Calculated properties

At the DD-RSH-CAM level, silicon at an interstitial site in InAlP<sub>2</sub> in P-4m2 shows a shortest Si–P separation, defect charge +3 of 2.30 angstrom, a shortest Si–P separation, defect charge 0 of 2.26 angstrom, a shortest Si–P separation, defect charge -1 of 2.25 angstrom and a shortest Si–P separation, defect charge -2 of 2.25 angstrom.